First-principles data

| crystal | symmetry | system | method | remark | result |
|---|---|---|---|---|---|
| Al2Pd2Sm | #139 | on the lattice of SmPd2Ga2 | PBE | - | mean distance to the closest neighbouring atom 2.671 Å; mean distance d$_{avg}$ of the 5 nearest atoms from the Al site 2.558 Å |
| tungsten vanadium nitride WVN$_2$ | P3m1, #156 | +1.8% shear strain between [1-100] and [11-20] | LDA | - | mean distance to the closest neighbouring atom 1.873 Å; d$_{min}$(W–first shell) 1.956 Å; maximum distance from W to its first-shell neighbors 2.078 Å |
| intermetallic TiAl$_2$ | Cmmm, #65 | +2.4% uniaxial strain along [100], other dimensions held | PBE | - | mean distance to the closest neighbouring atom 2.753 Å; d$_{min}$(Ti–first shell) 2.755 Å; maximum distance from Ti to its first-shell neighbors 3.053 Å |
| hafnium zirconium niobium selenide HfZrNb$_2$Se$_8$ | - | isolated sheet | PBEsol | - | mean distance to the closest neighbouring atom 2.603 Å; out-of-plane distance between the outermost atoms 3.341 Å; unit-cell parameter a 3.555 Å; unit-cell edge length b 12.37 Å; mean distance d$_{avg}$ of the 6 nearest atoms from the Nb site 2.603 Å |
| Al3P2As | P3m1 | +2.25% shear strain between [11-20] and [1-100] | PBEsol | - | mean distance to the closest neighbouring atom 2.380 Å; d$_{min}$(As–first shell) 2.418 Å; maximum distance from As to its first-shell neighbors 2.454 Å |
| rhombohedral perovskite AlLaO$_3$ | - | on the lattice of AlInO3 | PBEsol | - | mean distance to the closest neighbouring atom 1.996 Å; mean distance d$_{avg}$ of the 6 nearest atoms from the La site 2.575 Å |
| W2Mo2GeSi7 | P4mm | +2.4% biaxial strain in the (001) plane, other dimensions held | r2SCAN | - | mean distance to the closest neighbouring atom 2.587 Å; d$_{min}$(Ge–first shell) 2.623 Å; maximum distance from Ge to its first-shell neighbors 2.732 Å |
| In$_3$AlNSb$_3$ | Pmm2, #25 | +1% biaxial strain in the (001) plane, other dimensions held | PBE | - | mean distance to the closest neighbouring atom 2.604 Å; d$_{min}$(In–first shell) 2.381 Å; maximum distance from In to its first-shell neighbors 2.845 Å |
| ZrSnSe$_2$Te$_2$ | - | isolated sheet, +3% biaxial strain in its plane | PBEsol | - | mean distance to the closest neighbouring atom 2.760 Å; out-of-plane distance between the outermost atoms 3.318 Å; d$_{min}$(Sn–first shell) 2.783 Å; maximum distance from Sn to its first-shell neighbors 2.991 Å |
| InGaPSb | P3m1, #156 | +2.4% biaxial strain in the (0001) plane, other dimensions held | PBEsol | - | mean distance to the closest neighbouring atom 2.515 Å; d$_{min}$(Sb–first shell) 2.663 Å; maximum distance from Sb to its first-shell neighbors 2.848 Å |
| SbBN$_2$ | Cmm2, #35 | on the lattice of AlBN2 | rev-vdW-DF2 | - | mean distance to the closest neighbouring atom 1.503 Å; mean distance d$_{avg}$ of the 3 nearest atoms from the Sb site 1.908 Å |
| intermetallic Ti$_2$VCu$_3$ | P3m1, #156 | on the lattice of Ti2TaCu3 | LDA | - | mean distance to the closest neighbouring atom 2.631 Å; mean distance d$_{avg}$ of the 12 nearest atoms from the V site 2.705 Å |
| copper gallium disulfide | P3m1, #156 | -2% biaxial strain in the (0001) plane | PBEsol | doubtful | mean distance to the closest neighbouring atom 2.234 Å; d$_{min}$(S–first shell) 2.219 Å |
| GeMoS4 | Imma | on the lattice of SnMoS4 | PBEsol | - | mean distance to the closest neighbouring atom 2.407 Å; mean distance d$_{avg}$ of the 6 nearest atoms from the Ge site 2.530 Å |
| PtPdGeSi | Pmn21 | on the lattice of PtNiGeSi | PBEsol | - | mean distance to the closest neighbouring atom 2.426 Å; mean distance d$_{avg}$ of the 10 nearest atoms from the Pd site 2.616 Å |
| Ba2CoSi2O7 | P-421m | +1.5% shear strain between [110] and [001] | PBEsol | - | mean distance to the closest neighbouring atom 1.831 Å; d$_{min}$(Si–first shell) 1.613 Å; maximum distance from Si to its first-shell neighbors 1.680 Å |
| HfSnSe$_3$Te | Cm, #8 | +3% biaxial strain in the (100) plane, other dimensions held | PBE+D3(BJ) | - | mean distance to the closest neighbouring atom 2.743 Å; d$_{min}$(Hf–first shell) 2.668 Å; maximum distance from Hf to its first-shell neighbors 2.985 Å |
| InGa3Sb2N6 | P3m1 | on the lattice of InGa3Al2N6 | PBEsol | - | mean distance to the closest neighbouring atom 1.928 Å; mean distance d$_{avg}$ of the 4 nearest atoms from the Sb site 2.125 Å |
| yttrium indium gallium nitride YInGa$_2$N$_4$ | P2/m, #10 | on the lattice of YInAl2N4 | PBEsol | - | mean distance to the closest neighbouring atom 2.147 Å; mean distance d$_{avg}$ of the 6 nearest atoms from the Ga site 2.134 Å |
| scandium(III) telluride | - | isolated sheet | PBEsol | - | mean distance to the closest neighbouring atom 2.850 Å; out-of-plane distance between the outermost atoms 6.832 Å; unit-cell parameter a 4.075 Å; mean distance d$_{avg}$ of the 6 nearest atoms from the Sc site 2.911 Å |
| intermetallic HfZn$_2$Al | P4/mmm, #123 | on the lattice of HfZn2Ga | PBEsol | - | mean distance to the closest neighbouring atom 2.783 Å; mean distance d$_{avg}$ of the 12 nearest atoms from the Al site 2.812 Å |
| aluminum zirconium carbide Al$_4$ZrC$_4$ | P-3m1, #164 | +4.5% shear strain between [11-20] and [0001] | r2SCAN | - | mean distance to the closest neighbouring atom 2.031 Å; d$_{min}$(C–first shell) 1.918 Å; maximum distance from C to its first-shell neighbors 2.407 Å |
| tetragonal chromium monoboride | - | -1.5% uniaxial strain along [100], other dimensions held | PBEsol | - | mean distance to the closest neighbouring atom 1.942 Å; d$_{min}$(B–first shell) 1.754 Å; maximum distance from B to its first-shell neighbors 1.768 Å |
| intermetallic Fe$_2$IrAl | P4/mmm, #123 | on the lattice of Fe2CoAl | PBEsol | - | mean distance to the closest neighbouring atom 2.434 Å; mean distance d$_{avg}$ of the 12 nearest atoms from the Ir site 2.581 Å |